hexagonal Nb6Mn6ZnGaSi4 in P-62m by r2SCAN → net moment 1.0 μB/atom
Ba2P in I4/mmm by r2SCAN+rVV10 (remark: the magnetic order is undecided) → net moment 0.1 μB/atom
trigonal bismuth copper tin sulfide (BiCu3SnS4) in P3m1 by r2SCAN+rVV10 → net moment 0.0 μB/atom
triclinic bismuth tin oxide (Bi2SnO4) in P1 by r2SCAN+rVV10 → net moment 0.0 μB/atom
YScMnNiIr in C2 by r2SCAN → net moment 0.0 μB/atom
trigonal tungsten oxide (WO) in P-3m1 by r2SCAN → net moment 0.0 μB/atom
zincblende SrO by r2SCAN+rVV10 → net moment 0.0 μB/atom
tetragonal gold indium telluride (AuInTe2) in I-42d by r2SCAN+rVV10 → net moment 0.0 μB/atom
monoclinic bismuth palladium hafnium selenide (Bi2PdHfSe6) in C2/m by r2SCAN+rVV10 → net moment 0.0 μB/atom
monoclinic BiAuO(SO4) in C2/m by r2SCAN+rVV10 → net moment 0.0 μB/atom
hexagonal gallium oxide (Ga3O4) in P63mc by r2SCAN → net moment 0.0 μB/atom
monoclinic C12H8N4S2 in P21/c by HSE06+D3 → net moment 0.0 μB/atom
monoclinic barium tungsten oxide (BaW2O7) in C2/c by r2SCAN → net moment 0.0 μB/atom
monoclinic Ga2AlSbTe6 in Cm by r2SCAN+rVV10 → net moment 0.0 μB/atom
rhombohedral copper cobalt selenide (Cu3Co6Se8) in R-3m by r2SCAN → net moment 0.0 μB/atom
monoclinic gallium carbide (Ga3C) in C2 by r2SCAN → net moment 0.0 μB/atom
monoclinic mercury sulfide (HgS) in C2/c by r2SCAN+rVV10 → net moment 0.0 μB/atom
Ti5Ge in C2/m by r2SCAN (remark: the magnetic order is undecided) → net moment 0.0 μB/atom
monoclinic PtGa2SiS6 in P21/c by HSE06+D3 → net moment 0.0 μB/atom
orthorhombic titanium ruthenium phosphide (TiRu2P3) in Pnma by r2SCAN+rVV10 → net moment 0.0 μB/atom
triclinic strontium molybdenum oxide (SrMo2O4) in P1 by r2SCAN → net moment 0.0 μB/atom
orthorhombic calcium iron rhodium boride (Ca2FeRh4B4) in Fmmm by PBEsol → net moment 0.0 μB/atom
orthorhombic TlFeO(CO3) in Pnma by r2SCAN+U → net moment 0.0 μB/atom
monoclinic cobalt gallium tin antimonide (CoGaSn2Sb3) in Cm by r2SCAN+rVV10 → net moment 0.0 μB/atom